Task: estimate the BLYP+D3 result for a neutral N interstitial in β-Ge3N4 (P63/m) (28-atom cell, Ge-rich) (remark: doubtful: it includes the strain energy of another functional's geometry).
Answer: formation enthalpy 4.23 eV

Q: What does PBEsol give for neutral antisite P on the Mo sublattice (PMo) in tetragonal MoPO5 (P4/n) (pure-element reservoirs, 28-atom supercell)?
A: The formation enthalpy is 2.00 eV.

Task: estimate the MACE-MPA-0 (machine-learned potential) result for a neutral Sn monovacancy (VSn) in orthorhombic tin dibromide (SnBr2) (Pnma) (bromine-rich, 24 atoms/cell) (remark: doubtful: it includes the strain energy of another functional's geometry).
Answer: formation enthalpy -0.39 eV

Task: estimate the r2SCAN result for a neutral Si monovacancy (VSi) (next to 2 Ge, 3 Mo, 3 Si and 2 W) in orthorhombic W2MoGe2Si4 (Fmm2) (pure-element reservoirs, 27-atom supercell).
Answer: formation enthalpy 2.44 eV

Q: What does PBE give for a neutral Ni monovacancy (VNi) (next to 6 Al, 2 Co, 4 Ni and 2 Ti) in orthorhombic TiCoNi2Al2 (Amm2) (pure-element reservoirs, 24-atom supercell) (remark: doubtful: it includes the strain energy of another functional's geometry)?
A: The formation enthalpy is 1.10 eV.

Q: What does SevenNet-0 (machine-learned potential) give for a neutral Ga monovacancy (VGa) in rhombohedral InGaO3 (R3c) (pure-element reservoirs, 40-atom supercell)?
A: The formation enthalpy is 8.20 eV.

Task: estimate the SevenNet-0 (machine-learned potential) result for a neutral B vacancy in YNi2B2C (I4/mmm) (30-atom cell, from the pure elements).
Answer: formation enthalpy 2.33 eV

Q: What does MACE-MPA-0 (machine-learned potential) give for a neutral P monovacancy (VP) (next to 4 Al) in tetragonal InAlPSb (P-4m2) (pure-element reservoirs, 32-atom supercell)?
A: The formation enthalpy is 3.08 eV.

Task: estimate the r2SCAN result for a neutral Pt monovacancy (VPt) (next to 10 Pt and 2 Ti) in tetragonal TiPt8 (I4/mmm) (platinum-rich, 27 atoms/cell) (remark: doubtful: it includes the strain energy of another functional's geometry).
Answer: formation enthalpy 1.16 eV

Task: estimate the MS2 result for neutral interstitial Ga (Ga_i) in orthorhombic ordered Ga0.75Al0.25As (Amm2) (pure-element reservoirs, 32-atom supercell) (remark: doubtful: it includes the strain energy of another functional's geometry).
Answer: formation enthalpy 3.41 eV

Task: estimate the PBEsol result for neutral antisite Zn on the In sublattice (ZnIn) in tetragonal indium zinc sulfide (ZnIn2S4) (I41/amd) (pure-element reservoirs, 28-atom supercell).
Answer: formation enthalpy 1.29 eV

Q: What does PBE give for a neutral Te monovacancy (VTe) (site 2 of 3) in rhombohedral Mg7SeTe6 (R-3m) (pure-element reservoirs, 42-atom supercell)?
A: The formation enthalpy is 2.85 eV.

Task: estimate the SevenNet-l3i5+D3(BJ) (machine-learned potential) result for a neutral Zn monovacancy (VZn) (site 1 of 4) in triclinic Mg3Zn4S6Se (P1) (pure-element reservoirs, 28-atom supercell).
Answer: formation enthalpy 4.13 eV

Q: What does PET-OMat-S (machine-learned potential) give for a neutral Al vacancy (site 2 of 2) in Al2S3 (Cc) (30-atom cell, S-rich)?
A: The formation enthalpy is 2.04 eV.

Task: estimate the PET-OMAD-S (machine-learned potential) result for a neutral Al monovacancy (VAl) in cubic BaAl2 (Fd-3m) (aluminum-rich, 24 atoms/cell).
Answer: formation enthalpy 0.89 eV

Q: What does PBE give for a neutral S monovacancy (VS) in beta-disodium disulfide (sodium-rich, 32 atoms/cell) (remark: doubtful: it includes the strain energy of another functional's geometry)?
A: The formation enthalpy is -1.04 eV.

Q: What does PET-MAD-S 1.6 (machine-learned potential) give for a neutral W monovacancy (VW) in hexagonal ordered W0.5Mo0.5Te2 (P-6m2) (pure-element reservoirs, 24-atom supercell) (remark: doubtful: it includes the strain energy of another functional's geometry)?
A: The formation enthalpy is 1.96 eV.

Task: estimate the PBEsol result for a neutral As monovacancy (VAs) in cubic boron monoarsenide (boron-rich, 54 atoms/cell) (remark: doubtful: it includes the strain energy of another functional's geometry).
Answer: formation enthalpy 5.51 eV

Task: estimate the LDA result for a neutral vanadium monovacancy (v_V) in tetragonal ScV4N5 (P4/mmm) (pure-element reservoirs, 30-atom supercell) (remark: doubtful: it includes the strain energy of another functional's geometry).
Answer: formation enthalpy 3.85 eV

Q: What does PBEsol give for a neutral C monovacancy (VC) in monoclinic Ti3CN2 (C2/m) (pure-element reservoirs, 30-atom supercell)?
A: The formation enthalpy is 0.81 eV.

Q: What does LDA give for a neutral Se monovacancy (VSe) (site 3 of 3) in triclinic ordered WSe1.5Te0.5 (P-1) (pure-element reservoirs, 24-atom supercell) (remark: doubtful: it includes the strain energy of another functional's geometry)?
A: The formation enthalpy is 3.70 eV.

Task: estimate the MACE-MPA-0 (machine-learned potential) result for neutral antisite Ru on the Ir sublattice (RuIr) (site 1 of 2) in orthorhombic RuIr3O8 (Cmmm) (pure-element reservoirs, 24-atom supercell).
Answer: formation enthalpy -0.72 eV

Q: What does LDA give for neutral Cu at an interstitial site (Cu_i) in triclinic Sb4SSeTe4 (P1) (pure-element reservoirs, 30-atom supercell) (remark: doubtful: it includes the strain energy of another functional's geometry)?
A: The formation enthalpy is 1.11 eV.

Q: What does PBEsol give for a neutral Ir monovacancy (VIr) in tetragonal Re3Ir (I4/mmm) (rhenium-rich, 32 atoms/cell)?
A: The formation enthalpy is 3.49 eV.

Task: estimate the PET-OMat-S (machine-learned potential) result for neutral antisite Y on the Sc sublattice (YSc) (site 2 of 3) in trigonal YSc2N3 (P-3m1) (pure-element reservoirs, 36-atom supercell).
Answer: formation enthalpy 0.59 eV

Q: What does PET-OMat-S (machine-learned potential) give for a neutral P monovacancy (VP) (site 4 of 5) in monoclinic ordered Ga0.8Al0.2P (Cm) (pure-element reservoirs, 30-atom supercell)?
A: The formation enthalpy is 3.18 eV.

Q: What does PET-MAD-S 1.6+D3(BJ) (machine-learned potential) give for a neutral Se interstitial in Al4SeS3 (P3m1) (32-atom cell, from the pure elements)?
A: The formation enthalpy is -0.19 eV.

Task: estimate the PBE+D3(BJ) result for neutral Li at an interstitial site (Li_i) in orthorhombic Sb2SSeI2 (Pmn21) (pure-element reservoirs, 24-atom supercell).
Answer: formation enthalpy -0.81 eV

Task: estimate the PBEsol result for neutral antisite Ge on the S sublattice (GeS) (site 1 of 2) in triclinic Ge6S2SeTe3 (P1) (pure-element reservoirs, 24-atom supercell).
Answer: formation enthalpy 1.37 eV

Task: estimate the MACE-MPA-0 (machine-learned potential) result for a neutral Ti monovacancy (VTi) in orthorhombic TiTaO4 (Cmmm) (pure-element reservoirs, 24-atom supercell).
Answer: formation enthalpy 3.41 eV

Task: estimate the PBEsol result for a neutral Al monovacancy (VAl) in rhombohedral BiAlO3 (pure-element reservoirs, 40-atom supercell) (remark: doubtful).
Answer: formation enthalpy 10.45 eV

Task: estimate the PBEsol+D3(BJ) result for a neutral Te monovacancy (VTe) (site 2 of 5) in triclinic Te5Se7 (P1) (selenium-rich, 36 atoms/cell) (remark: doubtful: it includes the strain energy of another functional's geometry).
Answer: formation enthalpy 1.22 eV